DFT results

We ran DFT (PBEsol) on the band of the P-H stretch of PH2 bonded to Ge (one mode per cell) at the reacting site after the step PH3(g) → PH2* + H* (at the two atoms of one dimer (bare Ge and bare Ge)) on silicon (001) (clean, 2x1 reconstruction) (2.4 nm² surface cell) (remark: not checked against measurements; the product may have lower forms; rough, from few k-points) and found that its infrared intensity per cell, sum of the two in-plane polarizations is 3.7 km/mol.
When the band of the symmetric N-C stretch of CH3 bonded to N (mixed with the rock of CH3 bonded to N; one mode per cell) at the reacting site before the step O-H* + O-SiMe2(NMe2)* → (O)2SiMe2* + HNMe2 (earlier: SiMe2(NMe2)2 binds at O-H and loses NMe2 as HNMe2) on a-SiO2 with 4.1 surface OH sites per nm² (1.5 nm² surface cell) is calculated with DFT (PBEsol) (remark: not checked against measurements; one small patch, and a learned potential made the glass; rough, from few k-points), the infrared intensity per cell, sum of the two in-plane polarizations is 86 km/mol.
We ran DFT (PBEsol) on the band of the O-H stretch of hydrogen-bonded OH bonded to two Al (the highest in wavenumber of 3 such; one mode per cell) at the reacting site after the step O-H* + MoF6 → O-MoF5* + HF on hydroxylated α-Al2O3(0001) (15.3 bridging OH/nm²) (1.4 nm² surface cell) (remark: not checked against measurements; the product may have lower forms) and found that its surface-normal component of the infrared intensity per cell is 87 km/mol.
We ran DFT (PBEsol) on the band of the N-H stretch of hydrogen-bonded NH2 bonded to two Si (the higher in wavenumber of 2 such; one mode per cell) at the reacting site before the step N-MoF5* + NH3 → N-MoF4(NH2)* + HF (earlier: MoF6 binds at N-H and loses F as HF; one surface proton had also moved) on β-Si3N4(0001) surface terminated with 6.0 NH2 and 6.0 NH per nm² (1.5 nm² surface cell) (remark: not checked against measurements; rough, from few k-points) and found that its infrared intensity per cell, sum of the two in-plane polarizations is 920 km/mol.
When the band of the bend of OH bonded to two Hf (the higher in wavenumber of 2 such; 2 modes per cell) at the reacting site before the step O-H* + SiMe3(NMe2) → O-SiMe3* + HNMe2 on (-111) facet of monoclinic HfO2 hydroxylated to 2.3 terminal and 2.3 bridging OH sites per nm² (1.3 nm² surface cell) is calculated with DFT (PBEsol) (remark: not checked against measurements; rough, from few k-points), the infrared intensity per cell, sum of the two in-plane polarizations is 210 km/mol.